Calculated properties

| Compound | Symmetry | Case | Method | Remark | Result |
|---|---|---|---|---|---|
| SrLa3Mg4 | I41/amd | - | vdW-DF-cx | - | N(E) within ~0.4 eV of EF 1.032 states/eV per atom |
| Ti4Ru2NiAl9 | P4mm | +3% uniaxial strain along [001], other dimensions held | HISS | - | N(E) within ~0.4 eV of EF 0.457 states/eV per atom; strain energy per atom 8.187 meV per atom; uniaxial stress (+ tensile, − compressive) 5.865 GPa |
| Sb2AsTe | C2/m, no. 12 | +1.5% shear strain between [010] and [100] | r2SCAN | - | N(E) within ~0.4 eV of EF 0.546 states/eV per atom; strain energy per atom 0.375 meV per atom; shearing stress 0.288 GPa |
| NbV15 | Cmmm, no. 65 | - | PBEsol | - | N(E) within ~0.4 eV of EF 1.593 states/eV per atom |
| NiPd2Ti5Si8 | Pm, no. 6 | +2% biaxial strain in the (001) plane | rSCAN | - | N(E) within ~0.4 eV of EF 0.445 states/eV per atom |
| ordered WZrS2.5Se1.5 | P3m1, no. 156 | - | r²SCAN+rVV10 | - | N(E) within ~0.4 eV of EF 0.314 states/eV per atom |
| TlAuPd2 | P42/mmc, no. 131 | - | LDA | - | N(E) within ~0.4 eV of EF 0.378 states/eV per atom |
| Hf3Zr2TiCu6 | Cmm2 | - | r²SCAN+D3(BJ) | - | N(E) within ~0.4 eV of EF 0.537 states/eV per atom |
| Ti12CO3N2 | Cmm2, no. 35 | at 5 GPa | r²SCAN+rVV10 | - | N(E) within ~0.4 eV of EF 0.495 states/eV per atom |
| VWMo2Se5Te3 | Pm, no. 6 | at 6 GPa | rev-vdW-DF2 | doubtful: the average over energy may be far from the value at the Fermi level itself, and can even change the other way | N(E) within ~0.4 eV of EF 0.367 states/eV per atom |
| Al3Y9SO2 | P-3m1, no. 164 | +1.5% uniaxial strain along [0001], other dimensions held | HISS | - | N(E) within ~0.4 eV of EF 0.597 states/eV per atom |
| Co2O | Pnnm, no. 58 | - | HSE06 | - | N(E) within ~0.4 eV of EF 0.264 states/eV per atom; spin polarization ratio near the Fermi energy -49.61 %; maximum site-projected spin moment 2.251 Bohr magnetons |
| Al2Rh3IrW2 | Cmmm, no. 65 | - | optB88-vdW | - | N(E) within ~0.4 eV of EF 0.361 states/eV per atom |
| PbAsSe | Pnna | - | r²SCAN+rVV10 | - | N(E) within ~0.4 eV of EF 0.375 states/eV per atom |
| Ir2PdCu3Fe6 | P4/mmm, no. 123 | - | r2SCAN | - | N(E) within ~0.4 eV of EF 0.769 states/eV per atom; spin polarization ratio near the Fermi energy -34.36 %; maximum site-projected spin moment 3.160 Bohr magnetons |
| In5SbS4Te5 | P3m1, no. 156 | on the lattice of Bi5SbS4Te5 | r²SCAN+D3(BJ) | - | N(E) within ~0.4 eV of EF 0.265 states/eV per atom |
| Ba3PtPd8 | R-3m | on the lattice of Ca3PtPd8 | r2SCAN | - | N(E) within ~0.4 eV of EF 0.551 states/eV per atom; shear modulus (VRH average) 46.94 GPa; E_VRH 128.7 GPa; elastic stiffness constant C11 230.3 GPa; elastic stiffness constant C12 143.6 GPa; elastic stiffness constant C13 127.0 GPa |
| TiTa2 | P63/mmc | - | r2SCAN | - | N(E) within ~0.4 eV of EF 1.606 states/eV per atom |
| Cu8CoTi7 | Pmm2, no. 25 | -1.5% uniaxial strain along [001] | r2SCAN | - | N(E) within ~0.4 eV of EF 0.626 states/eV per atom; strain energy per atom 1.148 meV per atom; uniaxial stress (+ tensile, − compressive) -1.571 GPa |
| Y2FeCoGe4 | C2 | C2 order | r2SCAN | - | N(E) within ~0.4 eV of EF 0.680 states/eV per atom |
| Hg3Zn3Se5Te | C2/m, no. 12 | - | SCAN+rVV10 | - | N(E) within ~0.4 eV of EF 0.262 states/eV per atom |
| Zr3PtPdNiCd3 | P-62m | on the lattice of Zr3PtPdNiAl3 | TM | - | N(E) within ~0.4 eV of EF 0.715 states/eV per atom |
| NiFe2Hf3 | I4/mmm, no. 139 | I4/mmm order with 56% unlike pairs | r2SCAN | - | N(E) within ~0.4 eV of EF 0.653 states/eV per atom; energy difference ΔE with respect to the P4/mmm ordered configuration 2.020 meV per atom |
| PbTiC2 | P3m1, no. 156 | - | r2SCAN | - | N(E) within ~0.4 eV of EF 0.245 states/eV per atom |
| Ga2Ca5As4 | Cmce, no. 64 | - | PBEsol | - | N(E) within ~0.4 eV of EF 0.170 states/eV per atom |
| TiNb2Ba3O9 | P-3m1, no. 164 | at 5 GPa | vdW-DF-cx | - | N(E) within ~0.4 eV of EF 0.225 states/eV per atom |
| Bi3La4Te | P2/c, no. 13 | - | r²SCAN+rVV10 | - | N(E) within ~0.4 eV of EF 0.340 states/eV per atom |
| BiAgSb2Te4 | Fmmm, no. 69 | - | r²SCAN+D3(BJ) | - | N(E) within ~0.4 eV of EF 0.430 states/eV per atom |
| ordered Hf0.5Ti0.5ZrO | P1, no. 1 | - | HSE06 | - | N(E) within ~0.4 eV of EF 0.247 states/eV per atom |
| Al7Cu4Rh | Cmm2, no. 35 | at 16 GPa | r2SCAN | - | N(E) within ~0.4 eV of EF 0.284 states/eV per atom |
| Pd9Mn7 | I4/mmm, no. 139 | - | BEEF-vdW | not the ground state | N(E) within ~0.4 eV of EF 0.428 states/eV per atom; spin polarization ratio near the Fermi energy -32.87 %; maximum site-projected spin moment 4.036 Bohr magnetons |
| MnPt3Ni12 | P4/mmm | on the lattice of MnCo3Ni12 | HSE06 | - | N(E) within ~0.4 eV of EF 0.432 states/eV per atom; spin polarization ratio near the Fermi energy -51.30 %; maximum site-projected spin moment 3.758 Bohr magnetons |